First-principles data

compound  system  theory  remark  ⁷¹Ga quadrupole coupling C_Q (eQV_zz/h) [MHz]  electric-field-gradient (EFG) asymmetry η
amorphous InGaZnO4  Ga atom (neighbours O at 1.83, 1.87, 1.88 and 1.92 Å; nearest metal Zn at 2.89 Å; 2.22 Å from the defect) at an O vacancy (charge +2; the missing O was bonded to 2 In and 2 Ga; nearest metals Ga at 2.2 Å, In at 2.3 Å, Ga at 2.3 Å, In at 2.7 Å and Zn at 3.0 Å)  LAK on r2SCAN geometries  such values missed their lab check; a learned potential made the glass; includes a lasting rearrangement of the glass  56.5  0.13